First-principles data

Nb2RhCo2 (P4/mbm), (100) facet, 6.7 Å thin film by BEEF-vdW (remark: doubtful) -> density of states within about 0.2 eV of the Fermi level 1.168 states/eV per atom
Al4HfZr2C6 (R-3m), (0001) facet, 16.3 Å thin film by DFT (PBEsol) -> density of states within about 0.2 eV of the Fermi level 0.172 states/eV per atom